Calculated properties

NaC2N2Br (space group C2/m) by r2SCAN meta-GGA -> volume per atom 18.1 Å^3/atom